Simulation summary

Crystal	Symmetry	System	Method	Remark	Result
gaseous YI	-	name: yttrium monoiodide	binary-encounter-Bethe (BEB) theory on G0W0 levels//ωB97X-D3(BJ)	not checked against measurements	total electron impact ionisation cross-section at 50 eV 12.6 Å²; total electron impact ionisation cross-section at 70 eV 11.9 Å²; total electron impact ionisation cross-section at 100 eV 10.7 Å²; total electron impact ionisation cross-section at 200 eV 7.59 Å²; total electron impact ionisation cross-section at 500 eV 4.12 Å²; total electron impact ionisation cross-section at 1000 eV 2.42 Å²
AbC BcA-stacked PtSSe/HfS2 heterobilayer with PtSSe on top, ordered S-Pt-Se from the bottom	-	atomic planes listed from the bottom, A/B/C for anions, layers strained to share one in-plane unit cell	optB86b-vdW	not checked against measurements	dipole potential step (upper vacuum relative to lower vacuum) 676.0 mV; interlayer shear frequency ωS in the rigid-layer model 12.3 cm^-1; rigid-layer breathing mode frequency 29.1 cm^-1
amorphous InGa3Zn2O8 capped with amorphous Al2O3	-	N on O's site with added H (charge +6; 1.6 Å into the amorphous InGa3Zn2O8 from the interface; nearest its centre are O at 1.2 Å, N at 1.7 Å and H at 1.7 Å) in a stack	PBEsol on HSE06 geometries	atoms' shifts narrowly missed their lab check; one small model of the interface; includes a wider rearrangement of the stack; an unsure alignment	O 1s ΔBE due to the defect (initial state, single atom, r = 1.2 Å from the defect centre) 3.67 eV; O 1s ΔBE due to the defect (initial state, single atom, r = 1.7 Å from the defect centre) 1.65 eV; O 1s ΔBE due to the defect (initial state, single atom, r = 1.9 Å from the defect centre) 3.78 eV; Al 2p ΔBE due to the defect (initial state, single atom, r = 1.9 Å from the defect centre) 1.13 eV; O 1s ΔBE due to the defect (initial state, single atom, r = 2.7 Å from the defect centre) 1.43 eV; O 1s ΔBE due to the defect (initial state, single atom, r = 2.9 Å from the defect centre) 1.11 eV
a-InGaZnO4 obtained at a quenching rate of 3 K ps⁻¹	-	O atom (bonded to 3 In; 3.23 Å from the defect) at interstitial H (charge +1; as a hydroxyl; nearest metals Ga at 2.4 Å, Zn at 2.5 Å, In at 2.6 Å, In at 3.1 Å and Zn at 3.1 Å)	r²SCAN	such values missed their lab check; a learned potential made the glass	¹⁷O C_Q 4.66 MHz; quadrupolar asymmetry parameter ηQ 0.50
gas-phase protolysis Ru(Me-amd)2(CO)2 + CH3CH(CH3)OH → Ru(CH3CH(CH3)O)(Me-amd)(CO)2 + HMe-amd	-	HMe-amd: N,N'-dimethylacetamidine, Me-amd: N,N'-dimethylacetamidinate	ωB97X-D3(BJ)	-	d(Ru-N) for the reacting bond of reactant 1 2.09 Å; Ru–N Mayer bond order in the first reactant (reacting bond) 1.02; q(Ru) (Hirshfeld, reactant 1) 0.42 e; d(H–O) of the reacting bond in the second reactant 0.96 Å; Mayer bond order in reactant 2 of the H–O bond involved in the reaction 0.98
lithium interfacial diffusion at the coincidence-lattice interface of Rh(111) against Al-terminated Al2O3(0001) in its α phase	-	3:1 coincidence cell, rotation angle 30°, Al2O3 strained by -2.2% and -2.2%	RPBE	the same calculation in r2SCAN missed its lab check; an idealized interface; the cell's two interfaces act on each other across the thin layer	Q along [-101] (formation + migration) 1.08 eV; Q along [1-21] (formation + migration) 1.08 eV; change in diffusion activation energy from bulk to boundary (direction of lowest activation energy) -2.15 eV; Qgb,min − Q_bulk + E_seg -2.96 eV
reaction Ti(N(CH3)2)2Cl2* → Ti(CH3NCH2)(N(CH3)2)Cl2* + H* on Si-terminated C54-TiSi2(111) precovered with 3.7 N(CH3)2 per nm²	-	lateral cell area: 1.36 nm²	r2SCAN+rVV10//rev-vdW-DF2	the same calculation in rev-vdW-DF2 missed its lab check on clean surfaces' barriers	intrinsic activation energy of the surface step, from the adsorbed reactant 1.62 eV; ETS relative to the gas-phase reactant 1.10 eV
diamond (C)	-	Vac_C-Bi_C associate, in the most stable geometry along its diffusion pathway	HSE06	depends on the cell's size; the same calculation in r2SCAN missed its lab check	V_rel (q = -1, EF = VBM) 13.7 Å³; defect relaxation volume in charge state -1 at EF = E_CBM 12.8 Å³
Ge(110), with one H on each top Ge atom	-	etch step (*Ge)(*GeH)GeF2 + HF(g) + HF(g) → (*Ge)GeF3 + *GeH2 + HF(g) (HF breaking the Ge-Ge chain bond, with a second HF as the proton's relay; once the site has reacted with 1 HF), 1.36 nm² cell	transition-state theory on RPBE//r2SCAN+rVV10	r2SCAN+rVV10 missed its lab check on barriers	log base 10 of the per-second reaction rate constant of the adsorbed species at 25 °C -20.0; log base 10 of the per-second reaction rate constant of the adsorbed species at 250 °C -6.4; log base 10 of the per-second reaction rate constant of the adsorbed species at 600 °C 0.8
the gas-phase addition MoOCl3 + HI → Mo(OH)Cl3I	-	-	PBE0-D3(BJ)//ωB97X-D3(BJ)	not checked against measurements	activation enthalpy at 298 K relative to the separated reactants on the doublet surface 34.3 kJ mol⁻¹
BiSbTe3	P2/m	Co on Bi's site, an ordered alloy	r2SCAN+rVV10	-	number of unpaired electrons per defect of charge -1 3; number of unpaired electrons per defect of charge -2 2; Co site-projected magnetic moment inside the PAW augmentation sphere, defect charge -1 2.35 μ_B; Co site-projected magnetic moment inside the PAW augmentation sphere, defect charge -2 1.85 μ_B
zinc blende Zn0.67Mg0.33O with Ga on 4.17% of the cation sites and compensating vacancies on 2.08% of the cation sites	-	stress-free, one quasi-random Zn29Mg16Ga2O48 cell	GGA-PBEsol	not checked against measurements	a lattice parameter 4.555 Å
regular O atom near the interface of Al2O3 on cation-terminated In0.5Ga0.5As(001)	-	1.2 Å into the amorphous Al2O3 from interface 1, the upper cation-terminated (001) face of In0.5Ga0.5As against Al2O3, total charge +1, reaction: H in a bond of the channel → H on the interface's O	HSE06	one path at one site in one model; the bonds that change differ from those named; not checked against measurements	ΔE‡ (forward) 1.22 eV; activation energy of the reverse reaction 1.71 eV; ΔE_rxn -0.49 eV
titanium interstitial in hydrogenated SiCN glass, 21 at.% hydrogen	-	lowest-energy site per supercell, averaged over supercells	HSE06 on r2SCAN geometries	not checked against measurements; the glass is a bond-switching model; the guest binds to a flaw of the glass in some cells; inside a band	(4+/2+) defect level above the top of the valence band -0.11 eV
short-circuited TiN(111)/Pca2_1-HfO2(001)/TiN(111) heterostructure with each electrode terminated by its Ti plane	-	8 cation planes thick, rock-salt TiN strained to fit the film, abrupt single-domain model, polarization counted from cubic fluorite, with 1/2 O added for each outermost cation at its top interface, polarized toward the top interface	TASK on r2SCAN+rVV10 geometries	not checked against measurements	top-interface CBO shift from the stoichiometric-interface value -0.50 eV
h-BN	-	C_B-Al_B associate, q=+1, site symmetry C1, expt. lattice	RPBE	-	average C–N bond length over 2 bonds to the defect C 1.354 Å
Cl occupying the oxygen site in amorphous 1:2:1 In-Ga-Zn oxide	-	-	HSE06	a learned potential made the glass; not checked against measurements; the sites that gave a value needn't be typical	standard deviation over sites of the Fermi level, counted upwards from the conduction band minimum, at which the ion takes two electrons and parts into a neutral O vacancy and a distant ion (charge +1) 0.39 eV
adsorbed AlI3 on CoAl(110) (mixed Al/Co termination, CH2CHCH2 precoverage 3.3 nm⁻²)	-	lateral cell area: 0.91 nm²	RPBE//rev-vdW-DF2	the same calculation in rev-vdW-DF2 missed its lab check on clean surfaces; an adsorbate has partly split; it may split as it lands; a ligand has nearly left the adsorbed molecule	E_ads − E_ads(clean surface), positive if weaker 2.25 eV
4H-SiC	P63mc	Sc_Si-Mg_Si associate, most stable geometry for each charge state	HSE06	the spin is unsure; not checked against measurements	Fermi level above EV at which the stable charge state changes between 0 and -1, for a hydrostatic volume change of -1.5% 0.674 eV; Fermi level above EV at which the stable charge state changes between 0 and -1, for a hydrostatic volume change of +1.5% 0.683 eV; CTL (0/-1) referenced to the valence band edge, -2% in-plane biaxial strain on (001) 0.688 eV; CTL (0/-1) referenced to the valence band edge, +2% in-plane biaxial strain on (001) 0.532 eV; (0/-1) charge transition level above the VBM at -1% strain under uniaxial stress along [100], most favorable defect orientation 0.589 eV; (0/-1) charge transition level above the VBM at +1% strain under uniaxial stress along [100], most favorable defect orientation 0.606 eV
parallel bilayer of CdI2-type ZnBr2 on HfSe2 in AbC CaB stacking	-	atomic planes listed from the bottom, A/B/C for anions, layers strained to share one in-plane unit cell	optB86b-vdW	not checked against measurements	dipole potential step (upper vacuum relative to lower vacuum) 112.8 mV
gaseous MoCl3(PMe3)2	-	name: trichlorobis(trimethylphosphine)molybdenum	G0W0@ωB97X-D3(BJ)//ωB97X-D3(BJ)	not checked against measurements	IE of occupied level 25, numbered from the top with degenerate levels merged 18.5 eV; IE of occupied level 26, numbered from the top with degenerate levels merged 22.8 eV; IE of occupied level 27, numbered from the top with degenerate levels merged 23.1 eV; IE of occupied level 28, numbered from the top with degenerate levels merged 23.1 eV; IE of occupied level 29, numbered from the top with degenerate levels merged 25.0 eV
LiF(100)	-	ligand transfer F* + Hacac → acac* + HF, which hands acac to a top Li atom (originally bonded to 5 F), 1.18 nm² cell	r2SCAN+rVV10	this method missed its lab check on barriers; a higher saddle may lie on the way; a lower path may exist; includes a rearrangement after desorption; the barrier may be largely the molecule's release from another site; the saddle may be that of another motion	effective barrier including desorption, defined as the largest rise from any state to a later state 2.14 eV
Ga2O3 with an amorphous structure	-	O atom (bonded to 3 Ga; 2.36 Å from the defect) at an O vacancy (charge +2; the missing O was bonded to 3 Ga; nearest metals Ga at 2.1 Å, Ga at 2.2 Å, Ga at 3.0 Å, Ga at 3.1 Å and Ga at 3.3 Å)	LAK on r2SCAN geometries	such values missed their lab check; a learned potential made the glass	¹⁷O C_Q 5.30 MHz
sapphire (Al2O3)	-	Hf_Al-C_O associate, most stable geometry for each charge state	DD-r2SCAN	the supercell may bias an open shell's anisotropy; not checked against measurements	lowest eigenvalue of the elastic dipole tensor in charge state 0 (positive for lattice expansion) 20.8 eV; second-largest principal component of the elastic dipole tensor for charge state 0 (positive if the defect expands the lattice) 27.4 eV; largest principal value of the elastic dipole tensor in charge state 0 (positive for lattice expansion) 31.7 eV
OH-terminated α-cristobalite SiO2(101) with 4.9 single Si-OH groups per nm²	-	band of the Hf-O stretch of OH bonded to Hf (mixed with the bend of OH bonded to Hf; the 2nd highest in wavenumber of 3 such; one mode per cell) at the reacting site before the step Hf-O-H* + ZnEt2 → Hf-O-ZnEt* + C2H6 (earlier: HfCl4 binds at O-H and loses Cl as HCl, then H2O replaces the grafted group's Cl with OH, releasing HCl (three times)), A_cell = 1.6 nm²	r2SCAN+rVV10	less sure, as it couples to atoms that were held	weight of the assigned motion in the band 52 %
rutile TiO2	P42/mnm	Co_Ti, M_tot = 3 μ_B at q = +2, M_tot = 2 μ_B at q = +1	DD-r2SCAN	the same atoms are lower as another defect; one charge is never the lowest (negative U); depends on the cell's size; such values missed their lab check	vertical emission energy for radiative electron capture at charge state +2 1.74 eV
amorphous indium-zinc oxide (5:1 In:Zn)	-	O atom (bonded to 4 In; 2.93 Å from the defect) at an O vacancy holding one H (charge +1; as H on metal; the missing O was bonded to 3 In; nearest metals In at 2.1 Å, In at 2.3 Å, In at 2.4 Å, Zn at 3.1 Å and In at 3.8 Å)	r²SCAN	not checked against measurements; a learned potential made the glass; without the cell's charged background, about 0.2 eV higher per unit of positive charge; with the core hole its sign may differ	initial-state ΔBE(O 1s) vs. the O mean in the defect-free film 0.46 eV; initial-state contribution to the O 1s binding energy shift, referenced to the same atom with no defect present 0.10 eV
transition state for H diffusion into the ferromagnetic Ni(111) surface	-	14.7 H/nm² (7/cell), weakest-bound adatom, surface ↔ subsurface (≤ 2.15 Å deep), most stable site of each, rest on the surface	rev-vdW-DF2	the saddle leads to a state with another adatom moved	frozen-host vibration frequency of the hydrogen atom for the softer of its two modes transverse to the path 1662 cm^-1; frozen-host vibration frequency of the hydrogen atom for the harder of its two modes transverse to the path 1710 cm^-1
monoclinic HfO2	-	W_Hf-Sc_Hf associate, charge +1, atom: O with 1 W at 1.86 Å, 1 Hf at 2.18 Å and 1 Sc at 2.30 Å, 1.9 Å from the defect	PBEsol ΔSCF on r2SCAN geometries	such values missed their lab check	oxygen 1s core-electron binding energy minus its value at the same site in the defect-free lattice 0.77 eV; ΔEB(O 1s) relative to the perfect-crystal O site average 0.54 eV
indium and yttrium co-doped zinc blende AlN, 4.17 at.% In and 4.17 at.% Y on the cation sublattice	-	cell and ions relaxed to zero stress, single Al44In2Y2N48 SQS cell	HSE06 on r2SCAN+rVV10 geometries	not checked against measurements	energy difference from the wurtzite phase, E − E_wurtzite 55.1 meV per formula unit
reaction Co(acac)2* → Co(CH3C(O)CHC(CH2)O)(acac)* + H* on Co/Si-terminated CoSi(100) precovered with 2.6 N(CH3)2 per nm²	-	1.56 nm² cell, acac: acetylacetonate	harmonic transition-state theory on RPBE//rev-vdW-DF2	may be too fast, as any rise to the separated fragments isn't counted; the reactant is unbound in this method, so this means little	200 °C forward rate constant, log10(k/s⁻¹) -3.9; 300 °C forward rate constant, log10(k/s⁻¹) -1.3; 400 °C forward rate constant, log10(k/s⁻¹) 0.6
LaCl3(10-10)	-	reaction La(DME)* + 3 Cl* → La vacancy + LaCl3(DME)(g) (DME = 1,2-dimethoxyethane) at a top La atom (originally bonded to 8 Cl), 1.96 nm² cell	HSE06-D3(BJ)//r2SCAN+rVV10	not checked against measurements	desorption energy of the volatile etch product 4.57 eV